Computed values

[PET-OMat-S (machine-learned potential)] TaNbAsP [Imm2], (010) surface, 5.1 Å film: surface energy γ = 2.4 J m-2
[PET-OMat-S (machine-learned potential)] ZrSi7C8 [P3m1]: volume = 11 Å³ per atom
[r²SCAN] trigonal indium aluminum nitride (In2AlN3) [P3m1], neutral point defect Vac_{N} (next to 3 Al and 1 In), 24-atom cell, from the pure elements: formation enthalpy = 3.9 eV
[PET-OMat-S (machine-learned potential)] NiZnAl4 [I422], Cu substituting for Ni, 1 in 4: substitution energy = 0.9 eV
[PBE] monoclinic LaYGeO5 [Pc], neutral point defect H_{i}, 32-atom cell, from the pure elements: formation enthalpy = 2.0 eV
[PBE] MnP-type NiSi [Pnma], (100) face, 5.1 Å film (remark: doubtful: it includes the strain energy of another functional's geometry): surface energy γ = 2.1 J m-2
[LDA] In2AlP3 [Cc], (010) surface, 3.5 Å film: ionization potential = 5.7 eV
[r²SCAN] tetragonal hafnium niobium titanium oxide (HfNbTi2O8) [P422] (remark: doubtful: so small a gap may close between the k-points): calculated band gap = 0.0 eV
[r²SCAN] cubic Li-Be-Ir-Cu compound LiBeIrCu [F-43m], point defect Pt_{Cu}, 1 in 8: substitution energy = -1.0 eV
[HSE06] monoclinic In4Al2N4AsP [Cm] (remark: doubtful: it includes the strain energy of another functional's geometry): energy relative to the composition-weighted average of In2AlN2P and In2AlN2As in their Cm forms = 2.664 meV per atom
[PBEsol] orthorhombic GeTi3O8 [Immm], neutral point defect Vac_{O} (site 1 of 3), 36-atom cell (remark: doubtful: the moment doesn't fit the electron count, so bands are partly filled on this k-mesh): total spin magnetic moment of the cell = 1.167 Bohr magnetons, largest single-site spin moment (m_max) = 0.178 Bohr magnetons
[PBEsol] PtGa4 [Ccce]: formation energy per atom = -0.3 eV/atom
[PBE+D3(BJ)] InS [P-6m2], sheet, 1 layer: ionization potential = 6.4 eV
[r²SCAN] monoclinic vanadium tantalum molybdenum carbide (V2TaMoC4) [C2/m], (010) face, 6.0 Å film: WF = 4.3 eV
[revPBE] hexagonal sodium barium palladium hydride (NaBaPdH3) [P63/mmc], point defect Sr_{Na}, 1 in 6 (remark: doubtful: it includes the strain energy of another functional's geometry): substitution energy = -0.1 eV
[LDA] rhombohedral AsSbSe2Te [R3m], freestanding sheet, 2 layers (remark: doubtful): ionization potential = 5.3 eV
[PBE] cubic Co-Tc compound Co3Tc [Pm-3m]: calculated band gap = 0.0 eV
[HSE06@PBE] Si4H, freestanding sheet, with Br for the outermost H: calculated band gap = 1.5 eV
[PBEsol] fluorite-type Al2Cu [Fm-3m], neutral C interstitial, 24-atom cell: DOS near EF (about ±0.4 eV) = 0.295 states/eV per atom
[MACE-MPA-0 (machine-learned potential)] tetragonal barium lanthanum copper oxide (Ba2LaCu3O6) [P4/mmm], neutral point defect Vac_{Ba}, 24-atom cell, from the pure elements: formation enthalpy = 6.3 eV
[MACE-MPA-0+D3(BJ) (machine-learned potential)] tetragonal barium copper oxide (BaCu2O2) [I41/amd]: formation energy per atom = -1.4 eV/atom
[PBE+D3(BJ)] VSeTe [P-3m1]: unit-cell parameter a = 3.413 Å, lattice parameter c = 12.89 Å, D_calc = 6.574 g/cc, mean nearest-neighbour distance = 2.548 Å, mean interlayer d-spacing = 6.447 Å
[PBE+D3(BJ)] chalcopyrite AgGaS2 [I-42d], (110) surface, 6.0 Å film (remark: doubtful: it includes the strain energy of another functional's geometry): surface energy γ = 0.6 J m-2
[PBEsol] zirconium oxide (ZrO2), slab cut parallel to the (100) plane, about 9 Å thick, with Ti for the outermost Zr: mean nearest-neighbour distance = 1.970 Å, thickness t measured between outermost atomic centres = 7.123 Å, first-neighbor distance from a substitutional site to the film's host atoms = 1.855 Å